Calculated properties

## kolbeckite (ScPO4·2H2O)
r2SCAN shifted to the HSE06 gap results
absorption threshold for vertical transitions at α = 1 μm⁻¹: 7.18 eV
computed absorption onset relative to the band gap: 0.07 eV
absorption threshold for vertical transitions at α = 10 μm⁻¹: 7.29 eV
coefficient of direct absorption for 589 nm light: 0.00 per μm
theoretical maximum power conversion efficiency of a 0.5 μm thick solar cell from direct absorption: 0.0 %

## C12H12BiI3N2 [P-1]
r2SCAN+rVV10 shifted to the HSE06 gap results
absorption threshold for vertical transitions at α = 1 μm⁻¹: 3.51 eV
computed absorption onset relative to the band gap: 0.21 eV
absorption threshold for vertical transitions at α = 10 μm⁻¹: 3.70 eV
coefficient of direct absorption for 589 nm light: 0.00 per μm
theoretical maximum power conversion efficiency of a 0.5 μm thick solar cell from direct absorption: 1.2 %

## F5Mg4N [C2/m]
r2SCAN shifted to the HSE06 gap results
absorption threshold for vertical transitions at α = 1 μm⁻¹: 4.28 eV
computed absorption onset relative to the band gap: 0.69 eV
absorption threshold for vertical transitions at α = 10 μm⁻¹: 7.72 eV
coefficient of direct absorption for 589 nm light: 0.00 per μm
theoretical maximum power conversion efficiency of a 0.5 μm thick solar cell from direct absorption: 0.4 %

## Cl7Mn2Rb2Tl [I4/mmm]
r2SCAN+U+rVV10 shifted to the HSE06 gap results
absorption threshold for vertical transitions at α = 1 μm⁻¹: 5.45 eV
computed absorption onset relative to the band gap: 0.08 eV
absorption threshold for vertical transitions at α = 10 μm⁻¹: 5.65 eV
coefficient of direct absorption for 589 nm light: 0.00 per μm
theoretical maximum power conversion efficiency of a 0.5 μm thick solar cell from direct absorption: 0.0 %

## C14H18O3 [P21]
r2SCAN+rVV10 shifted to the HSE06 gap results
absorption threshold for vertical transitions at α = 1 μm⁻¹: 4.53 eV
computed absorption onset relative to the band gap: 0.15 eV
absorption threshold for vertical transitions at α = 10 μm⁻¹: 5.27 eV
coefficient of direct absorption for 589 nm light: 0.00 per μm
theoretical maximum power conversion efficiency of a 0.5 μm thick solar cell from direct absorption: 0.0 %

## CaBiO2I [Cmcm]
r2SCAN shifted to the HSE06 gap+SOC results
absorption threshold for vertical transitions at α = 1 μm⁻¹: 3.77 eV
computed absorption onset relative to the band gap: 0.33 eV
absorption threshold for vertical transitions at α = 10 μm⁻¹: 4.22 eV
coefficient of direct absorption for 589 nm light: 0.00 per μm
theoretical maximum power conversion efficiency of a 0.5 μm thick solar cell from direct absorption: 0.4 %

## AgCl8Co2Rb3 [P-3m1]
r2SCAN+U+rVV10 shifted to the HSE06 gap results
absorption threshold for vertical transitions at α = 1 μm⁻¹: 4.38 eV
computed absorption onset relative to the band gap: 0.37 eV
absorption threshold for vertical transitions at α = 10 μm⁻¹: 4.67 eV
coefficient of direct absorption for 589 nm light: 0.00 per μm
theoretical maximum power conversion efficiency of a 0.5 μm thick solar cell from direct absorption: 0.0 %

## B2MnO6Sr2 [R-3m]
r2SCAN+U shifted to the HSE06 gap results
absorption threshold for vertical transitions at α = 1 μm⁻¹: 5.59 eV
computed absorption onset relative to the band gap: 1.26 eV
absorption threshold for vertical transitions at α = 10 μm⁻¹: 6.39 eV
coefficient of direct absorption for 589 nm light: 0.00 per μm
theoretical maximum power conversion efficiency of a 0.5 μm thick solar cell from direct absorption: 0.0 %